[r²SCAN+U] BiCrO3 [Pnma]: net magnetization = 0.00 Bohr magnetons per atom; vs expt.: BiCrO3 (C2/c): saturation moment per atom = 0.01 μB (in a saturating field, approximate weak net moment of antiferromagnet, below 120 K)